DFT results

tetragonal Li2VF6 [P42/mnm]
functional: PBE+U
maximum site-projected spin moment: 0.990 μ_B

trigonal YCu2GaO4 [P-3m1]
functional: DFT (PBEsol)
bulk modulus B: 133 GPa

Zn3NiBr8, ultrathin sheet
functional: hybrid DFT (HSE06)
magnetic moment: 0.17 μB/atom

trigonal ordered Si0.5Ge0.5 [P3m1], uniaxial [0001] strain of +0.75%
functional: PET-OMat-S (machine-learned potential)
atomic volume: 22.1 A^3/atom

wurtzite mercury telluride [P63mc], using the CdTe cell parameters
functional: PW91
calculated Eg: 0.00 eV
measured: unstrained HgTe (phase not stated): band gap 0.0 eV (zero-gap material)

tetragonal RuPt [P4/mmm]
functional: MACE-MPA-0 (machine-learned potential)
atomic volume: 14.6 A^3/atom

triclinic Ag2H6SeSO10 [P1]
functional: DFT (PBEsol)
effective mass of electrons: 0.59 m_0

tetragonal vanadyl molybdate (VMoO5) [P4/n], shear strain of +3.6% between the [001] and [110] directions
functional: DFT (r2SCAN)
magnetic moment: 0.14 μB/atom